PET-OMAD-S (machine-learned potential) predicts that a neutral W vacancy (4-fold site) in W3B2 (P4/mbm) (30-atom cell, W-rich) has a formation energy of 1.4 eV.

OFR2 gives P_C in tetragonal YC2 (I4/mmm) (sublattice concentration 1/16) (remark: doubtful: it includes the strain energy of another functional's geometry) a substitution energy of 0.6 eV.

DFT-PBEsol predicts that the (110) facet of WMoGe4 (P4/mmm) (t_film = 9.3 Å) has a work function of 4.5 eV.

DFT (r2SCAN) predicts that Zn2GeSe4 (I-42d) has a formation energy of -0.5 eV/atom.

rVV10 gives Sc substituting for Ta in TaS2 (R-3m) (1 in 8) a substitution energy of -1.9 eV.

hybrid DFT (HSE06) gives the (10-10) facet of CaMgAu2 (R-3m) (t_film = 9.4 Å) (remark: doubtful: it includes the strain energy of another functional's geometry) a surface energy of 0.8 J/m2.

MACE-MPA-0 (machine-learned potential) gives neutral Au_i in Sr2Au2Ge3 (P2_1/m) (28-atom supercell, referenced to the pure elements) a formation energy of 0.7 eV.

DFT (LDA) predicts that a sheet of VTe2H (R3m) (1 layer) (remark: doubtful: it includes the strain energy of another functional's geometry) has a formation energy of -0.3 eV/atom.

r2SCAN+rVV10 predicts that Zr3Co8Zn (Cm) has a density of states within about 0.4 eV of the Fermi level of 0.876 states/eV per atom, a spin polarisation near the Fermi level of -39.71 % and a largest spin moment on one atom of 1.552 μB.

hybrid DFT (HSE06) predicts that Ge_Nb in cubic perovskite BaNbO3 (sublattice concentration 1/8) (remark: doubtful) has a substitution energy of 4.2 eV.

hybrid DFT (HSE06) gives Cu_Fe in Co2FeAl (Fm-3m) (sublattice concentration 1/8) a density of states within about 0.4 eV of the Fermi level of 0.280 states/eV per atom, a spin polarisation near the Fermi level of -6.09 %, a net spin moment of the cell of 39.01 μB and a largest spin moment on one atom of 3.192 μB.

hybrid DFT (HSE06) predicts that a (11-20) slab of Mn2ZnC (thickness t ≈ 8 Å (ordered-cell indices), Fe substitution at the outermost Mn sites) has a magnetic moment of 1.3 μB/atom.

r2SCAN+rVV10 gives Al3Sc6In2GaN12 (P-1) (remark: doubtful: it includes the strain energy of another functional's geometry) a formation energy of -1.5 eV/atom.

r2SCAN+rVV10 predicts that a freestanding sheet of TeAsCl (P6_3mc) (N = 2 layers) has a hole mass (harmonic mean over directions) of 0.829 m_e.

MS-B86bl gives Al_Ga in In2GaAs2Sb (P-3m1) (sublattice concentration 1/4) (remark: doubtful: it includes the strain energy of another functional's geometry) a substitution energy of -0.4 eV.

SevenNet-l3i5 (machine-learned potential) gives Ga_In in Pt7In (Fm-3m) (sublattice concentration 1/8) a substitution energy of -0.3 eV.

DFT (LDA) predicts that the (10-10) surface of TiNi3Zn2 (P-3m1) (3.5 Å film) (remark: doubtful: it includes the strain energy of another functional's geometry) has a surface energy of 2.3 J/m2.

HSE12 predicts that Br_O (2-fold site) in YC3O6H3 (R3m) (sublattice concentration 1/12) has a calculated widest gap near the Fermi level of 3.041 eV, a calculated gap between filled and empty levels of 2.813 eV, a net spin moment of the cell of 1 μB and a largest spin moment on one atom of 0.191 μB.

DFT (r2SCAN) gives TaMo2B2 (P4/mbm) a lattice constant a of 6.098 Å, a lattice constant c of 3.177 Å, a density of 11.09 g/cm³, a mean distance to the nearest neighbour of 2.209 Å and a shortest distance between two atoms of 1.906 Å.

hybrid DFT (HSE06) gives BaSrZrS2Te2 (Cmcm) a mean distance from Sr to its 9 nearest neighbours of 3.466 Å.

hybrid DFT (HSE06) predicts that Cd substituting for Na in NaSc2BiO6 (R3) (1 in 4) has a calculated gap between filled and empty levels of 0.000 eV.

DFT (r2SCAN) predicts that the (10-10) facet of Sc3Ru2IrAl3 (P-62m) (t_film = 11.7 Å) has a density of states within about 0.2 eV of the Fermi level of 0.413 states/eV per atom.

DFT (LDA) predicts that the (11-20) facet of Al3B2As5 (R3m) (t_film = 7.5 Å) has an ionization potential of 5.4 eV.

rev-vdW-DF2 predicts that the (11-20) facet of Ti4AuAsN2 (P-6m2) (t_film = 7.7 Å) has a density of states within about 0.2 eV of the Fermi level of 0.572 states/eV per atom.